Simulation summary

With vdW-DF2, we obtain for Zr<sub>2</sub>Sc (I4/mmm) (remark: doubtful) a mean carrier speed at the Fermi energy of 2.345 10⁵ m/s.

Calculations on AuAg (P4/nmm) (at the lattice parameters of AgIn) with HSE03+SOC (remark: doubtful) yield a mean carrier speed at the Fermi energy of 10.84 10⁵ m/s.

Calculations on InAg<sub>2</sub>Ca (P4/mmm) with DFT-r2SCAN (remark: doubtful) yield a mean carrier speed at the Fermi energy of 7.889 10⁵ m/s.

Calculations on Cd<sub>3</sub>Pt (P4/mmm) with HSE12s (remark: doubtful) yield a mean carrier speed at the Fermi energy of 11.01 10⁵ m/s.

Calculations on NiHf<sub>2</sub>La (P4/mmm) with r²SCAN+rVV10 (remark: doubtful) yield a mean carrier speed at the Fermi energy of 2.917 10⁵ m/s.

With mBEEF, we obtain for AgCuSr (P-6m2) (remark: doubtful) a mean carrier speed at the Fermi energy of 7.043 10⁵ m/s.

With DFT-HSE06, we obtain for GaLuCaSi (Amm2) (at the lattice parameters of CaLaGaSi) (remark: doubtful) a mean carrier speed at the Fermi energy of 3.308 10⁵ m/s.

With DFT-r2SCAN, we obtain for RhLi (P-6m2) (remark: doubtful) a mean carrier speed at the Fermi energy of 3.649 10⁵ m/s, a c-axis Drude plasma frequency of 0.632 eV and a ρλ along the c-axis of 773.3 10⁻¹⁶ Ω m².

Calculations on chromium(II) sulfide (P6<sub>3</sub>/mmc) with LDA (VWN) (remark: not the ground state; doubtful) yield a mean carrier speed at the Fermi energy of 3.192 10⁵ m/s.

Calculations on CuLaSr<sub>2</sub> (P4mm) with DFT-HSE06 (remark: doubtful) yield a mean carrier speed at the Fermi energy of 2.227 10⁵ m/s.

With DFT-PBEsol, we obtain for Pt<sub>2</sub>Mo (I4/mmm) a mean carrier speed at the Fermi energy of 2.332 10⁵ m/s, a direction-averaged Drude plasma frequency of 2.588 eV, a basal-plane Drude plasma energy ħω_p of 2.787 eV, a c-axis Drude plasma frequency of 2.133 eV, a direction-averaged ρλ of 27.39 10⁻¹⁶ Ω m² and an in-plane ρ<sub>0</sub> × λ (⊥ c) of 25.00 10⁻¹⁶ Ω m².

Calculations on AlCdIr<sub>2</sub> (P4/mmm) (at the lattice parameters of Ir<sub>2</sub>ZnAl) with DFT-PBEsol (remark: doubtful) yield a mean carrier speed at the Fermi energy of 7.912 10⁵ m/s.

With DFT-HSE06, we obtain for Cu<sub>2</sub>NiPt (P4/mmm) (remark: doubtful) a mean carrier speed at the Fermi energy of 5.473 10⁵ m/s.

With DFT (LDA), we obtain for ScCd<sub>2</sub>Ge (P4/mmm) (at the lattice parameters of Mg<sub>2</sub>ScGe) (remark: doubtful) a mean carrier speed at the Fermi energy of 7.569 10⁵ m/s.

Calculations on TiSi (P4/mmm) (on the lattice of TiAl) with HSE12+SOC (remark: doubtful) yield a mean carrier speed at the Fermi energy of 4.989 10⁵ m/s.

Calculations on ordered YTe<sub>0.5</sub>Se<sub>0.5</sub> (R3m) (ε = +1.5% along [11-20], all other strain components zero) with DFT-PBEsol (remark: doubtful) yield a mean carrier speed at the Fermi energy of 2.906 10⁵ m/s.

Calculations on RuY<sub>2</sub>Ca (P4/mmm) with DFT-HSE06 (remark: doubtful) yield a mean carrier speed at the Fermi energy of 4.623 10⁵ m/s.

Calculations on ZnPdSr<sub>2</sub> (R3m) with DFT-HSE06 (remark: doubtful) yield a mean carrier speed at the Fermi energy of 6.119 10⁵ m/s.

With DFT-r2SCAN, we obtain for BaMg3 (Pmmm) (remark: doubtful) a mean carrier speed at the Fermi energy of 5.058 10⁵ m/s.

Calculations on Sn<sub>3</sub>In (I4/mmm) with rev-vdW-DF2 yield a mean carrier speed at the Fermi energy of 11.71 10⁵ m/s.

Calculations on Au<sub>2</sub>RhSc (P4/mmm) with SCAN (remark: doubtful) yield a mean carrier speed at the Fermi energy of 4.883 10⁵ m/s.

With DFT-HSE06, we obtain for NiLiMg<sub>2</sub> (P4/mmm) (remark: doubtful) a mean carrier speed at the Fermi energy of 6.525 10⁵ m/s.

With HISS, we obtain for Hf2TaN (Cmmm) (remark: doubtful) a mean carrier speed at the Fermi energy of 5.671 10⁵ m/s.

With DFT-HSE06, we obtain for Cu<sub>3</sub>Li (Pm-3m) (shear strain of +1.2% between the [110] and [001] directions) (remark: doubtful) a mean carrier speed at the Fermi energy of 9.535 10⁵ m/s.

Calculations on Pd3Ag (Pm-3m) (-2.25% biaxial strain in the (001) plane, other dimensions held) with MN12-SX (remark: doubtful) yield a mean carrier speed at the Fermi energy of 6.344 10⁵ m/s.

With optB88-vdW, we obtain for W2IrPt (Cmmm) (remark: doubtful) a mean carrier speed at the Fermi energy of 4.546 10⁵ m/s.

Calculations on tantalum trialuminide (P4/mmm) with DFT-r2SCAN yield a mean carrier speed at the Fermi energy of 6.573 10⁵ m/s.

With BLYP, we obtain for GaPdSr (P-6m2) (remark: doubtful) a mean carrier speed at the Fermi energy of 5.167 10⁵ m/s.

Calculations on Li<sub>3</sub>Au (Pm-3m) with MS-B86bl (remark: doubtful) yield a mean carrier speed at the Fermi energy of 7.284 10⁵ m/s.

Calculations on In<sub>2</sub>TaTi (P4/mmm) with DFT-HSE06 (remark: doubtful) yield a mean carrier speed at the Fermi energy of 5.821 10⁵ m/s.

Calculations on NiMoGe<sub>2</sub> (P4mm) (at the lattice parameters of MoNiCu<sub>2</sub>) with MS-B86bl yield a mean carrier speed at the Fermi energy of 4.192 10⁵ m/s.

Calculations on PtIrScMg (P4mm) with DFT-PBEsol (remark: doubtful) yield a mean carrier speed at the Fermi energy of 4.103 10⁵ m/s.